DFT results

| Formula | Case | Functional | Remark | Result |
|---|---|---|---|---|
| amorphous In-Ga-Zn oxide (In:Ga:Zn = 2:1:2) | Zn atom (bonded to 4 O; 3.32 Å from the defect) at an O vacancy holding one H (charge +1; as H on metal; the missing O was bonded to 2 In and 2 Zn; nearest metals Zn at 1.8 Å, Zn at 1.9 Å, In at 2.2 Å, In at 2.6 Å and Ga at 3.4 Å) | LAK on r²SCAN geometries | such values missed their lab check; a learned potential made the glass | ⁶⁷Zn quadrupole coupling C_Q (eQV_zz/h) 11.0 MHz |
| β-Si₃N₄ | C–C complex (C_N–C_N), charge state 0, at the N site with 3 Si neighbors at 1.73 Å | r²SCAN | such values missed their lab check; the frozen core may make Si's shifts 10 to 20% too large | ΔEB(Si 2p) relative to the perfect crystal (initial state, mean of 6 atoms 2.3 Å from the defect centre) -0.28 eV |
| gas-phase dissociative ionization e⁻ + HfMeCl2 → HfMeCl⁺ + Cl + 2 e⁻ | - | B2GP-PLYP-D3(BJ)//ωB97X-D3(BJ) | not checked against measurements | thermodynamic energy threshold E_thr at 0 K 12.16 eV |
| TaN(001)/a-HfO₂/TaN(001) stack with 4.8 extra O atoms per nm² | Hf atom (bonded to 5 O at 2.02 to 2.56 Å and 1 N at 2.29 Å; 2.6 Å into the amorphous HfO2 from the electrode's outer plane) in a stack | r²SCAN ΔSCF | atoms' shifts narrowly missed their lab check; one small model of the interface; the stack has a lower, rebuilt form; a final state screened by an electron from the metal, up to 1 eV under the poorly screened one; the oxide's binding energies are probably too high | Hf 4f core-level shift relative to the free HfF₄ molecule (solid BE from EF, molecular BE from E_vac) -8.19 eV |